According to DD-r2SCAN, substitutional Pd on the Sn site ($\mathrm{Pd_{Sn}}$) in rutile SnO$_2$ [P4$_2$/mnm] (net spin moment: 1 μB for charge +1, 0 μB for charge 0) (remark: the carrier changes its orbital on the way; such barriers missed their lab check, and real ones can be far lower) has a classical capture barrier from the configuration-coordinate curves (electron capture at charge +1) of 0.95 eV, a Marcus capture barrier (electron capture at charge +1) of 1.10 eV and a Marcus capture barrier (hole capture at charge 0) of 0.01 eV.
According to r2SCAN on HSE06 geometries, Pt at an interstitial site ($\mathrm{Pt_{i}}$) in 4H-SiC (4H polytype, charge -1, spin 1/2, about C1 symmetry, nucleus: Si with 4 C at 1.87 to 1.90 Å and 1 Si at 2.54 Å, 2.54 Å from the atom with the most spin) has a net spin on the atom (in its Voronoi cell) of 0.042 electrons.
At the DFT (PBEsol) level, the band of the Si-O stretch of OH bonded to Si (mixed with the bend of OH bonded to Si; motion of the slab's own bonds; the higher in wavenumber of 2 such; one mode per cell) at the reacting site before the step O-H* + O-Hf(NEtMe)3* → (O)2Hf(NEtMe)2* + HNEtMe (earlier: Hf(NEtMe)4 binds at O-H and loses NEtMe as HNEtMe) on a-SiO$_2$ with 4.1 surface OH sites per nm² (supercell cross-section 1.5 nm²) (remark: one small patch, and a learned potential made the glass) shows a mean length of the stretching bonds of 1.607 Å.
At the r2SCAN meta-GGA level, an In atom (bonded to 5 O and 1 H; to 6 O without the defect; 2.29 Å from the defect) at an O vacancy holding one H (charge +1; as H on metal; the missing O was bonded to 4 In; nearest metals In at 2.0 Å, In at 2.4 Å, In at 2.5 Å, In at 2.7 Å and Zn at 3.1 Å) in non-crystalline In-Zn oxide of metal composition In:Zn = 5:1 (remark: such values missed their lab check, which had only other elements; a learned potential made the glass) shows a quadrupole coupling C_Q of ¹¹⁵In of 226 MHz and a field-gradient asymmetry η of 0.54.
At the r2SCAN+rVV10 level, Sc-substituted Zn$_{0.67}$Mg$_{0.33}$O in the zinc blende structure, 12.5% of cation sites, charge-balanced by empty cation sites (6.25% of cation sites) (σ = 0, single SQS configuration, Zn$_{23}$Mg$_{16}$Sc$_6$O$_{48}$) shows an effective coordination number of Zn of 3.9, a mean bond length of Zn of 1.969 Å, an effective coordination number of Mg of 4.0, a mean bond length of Mg of 1.962 Å, an effective coordination number of Sc of 4.1 and a mean bond length of Sc of 1.999 Å.
According to LC-ωPBE-D3(BJ)/SMD//B3LYP-D4 with no outer waters, the aqueous conversion of [Pb(H3SiO4)2(H2O)2] (distorted seesaw, singlet, ligand bound by 2 O, protonated at O ×6) to [Pb(H3SiO4)2(H2O)] (trigonal pyramidal, singlet, ligand bound by 2 O, protonated at O ×6) (balanced by liquid water; ligand, in any protonation state: silicate) (remark: not checked against measurements) has a standard Gibbs energy change at 25 °C of -15.3 kJ/mol.
According to HSE06 hybrid DFT, the Li-H pair ($\mathrm{Li_{Ga}}$–$\mathrm{H_{i}}$) in monoclinic Ga$_2$O$_3$ (charge +1, spin 1, on the Ga site with 4 O at a mean 1.84 Å, about Cs symmetry, nucleus: Ga with 6 O at 1.93 to 2.07 Å, 2.0 Å from the atom with the most spin, mean of 2 alike) (remark: the isotropic part lacks core polarization) has an isotropic ⁶⁹Ga hyperfine coupling a of -29.3 MHz and an axial ⁶⁹Ga hyperfine coupling b (A∥ = a + 2b) of -0.25 MHz.
According to TASK on r2SCAN geometries, P-4m2 InAlP$_2$ with 6.8×10²⁰ Mg atoms/cm³ occupying 6.25% of the Al positions (ordered-alloy model without spin-orbit coupling, periodic arrangement of neutral dopant atoms, undoped bulk r2SCAN cell dimensions) (remark: not checked against measurements) has a Fermi level below the valence band edge (undoped host with as many holes in rigid bands) of 0.220 eV and a density of states at the Fermi level (undoped host with as many holes in rigid bands) of 6.5e+21 per eV per cm³.
According to LAK ΔSCF on r2SCAN geometries, an O atom (of a hydroxyl; neighbours Ga at 1.86 Å (which has 4 O), In at 2.32 Å (4 O); H at 0.989 Å; 0.99 Å from the defect) at interstitial H (charge -1; as a hydroxyl; nearest metals Ga at 2.4 Å, In at 2.6 Å, Ga at 2.7 Å, Ga at 2.9 Å and Ga at 2.9 Å) in non-crystalline In-Ga oxide of metal composition In:Ga = 1:5 (remark: a learned potential made the glass; metals trap two of the electrons, and in HSE06 such forms are almost never as stable as charge +1; without the cell's charged background, about 0.2 eV higher per unit of positive charge) has a core-level O 1s binding-energy shift (relative to its element's mean in the defect-free film) of 1.01 eV.
According to binary-encounter-Bethe (BEB) theory on G0W0 levels//ωB97X-D3(BJ), gaseous BCl2(NHMe) (name: dichloro(methylamino)borane) (remark: this method missed its lab check) has a peak total electron-impact ionization cross section of 13.8 Å².
According to binary-encounter-Bethe (BEB) theory on G0W0 levels//ωB97X-D3(BJ), gaseous Co(CO)4 (name: tetracarbonylcobalt) (remark: not checked against measurements) has a peak total electron-impact ionization cross section of 15.7 Å² and an electron energy at the peak of the ionization cross section of 101 eV.
According to LAK on r2SCAN geometries, an O atom (bonded to 4 In; 3.18 Å from the defect) at an O vacancy holding two H (charge +2; as one H on metal and a hydroxyl; the missing O was bonded to 3 In; nearest metals In at 2.1 Å, In at 2.1 Å, In at 2.2 Å, In at 3.0 Å and In at 3.5 Å) in amorphous In-Ga-Zn-O (In:Ga:Zn = 4:1:1) (remark: such values missed their lab check; a learned potential made the glass; the structure isn't a minimum in HSE06) has a quadrupole coupling C_Q of ¹⁷O of 1.45 MHz.
According to r2SCAN meta-GGA, HfC [Fm-3m] (in tension along [111], other stresses relaxed) has a strain energy (at 15% tensile strain) of 361.8 meV/atom.
According to rev-vdW-DF2 on r2SCAN+rVV10 geometries, the reaction Si-O + HCl → Si-Cl + H-O of one molecule with one Si-O bond in SiOₓ (amorphous, x = 1.75, cell formula Si$_{40}$O$_{70}$) (one representative reaction site, 1.62 Å bond, target Si linked to 3 O and 1 Si, leaving-group O linked to 2 Si at 156° to that bond) (remark: not checked against measurements; the glass is a bond-switching model) has an energy of the molecule beside the bond before it reacts (relative to the free gas and the empty glass) of 1.03 eV.
At the r2SCAN meta-GGA level, an In atom (bonded to 5 O; 3.84 Å from the defect) at an O vacancy (charge 0; the missing O was bonded to 2 In and 2 Ga; nearest metals Ga at 1.6 Å, In at 2.1 Å, Ga at 2.2 Å, In at 2.4 Å and Ga at 3.4 Å) in non-crystalline In-Ga oxide of metal composition In:Ga = 2:1 (remark: not checked against measurements; a learned potential made the glass; the structure isn't a minimum in HSE06; with the core hole its sign may differ) shows an initial-state In 1s binding-energy shift (relative to its element's mean in the defect-free film) of 0.12 eV and an initial-state In 1s binding-energy shift (relative to the same atom without the defect) of -0.03 eV.
According to PW6B95-D3(BJ)//ωB97X-D3(BJ), the abstraction reaction Nb(CH$_3$O)$_5$ + O → Nb(CH$_3$O)$_4$(HCHO) + OH in the gas phase (remark: the same calculation in ωB97M-V missed its lab check on transition metals' reaction enthalpies) has a reaction enthalpy at 298 K of -47.6 kJ/mol.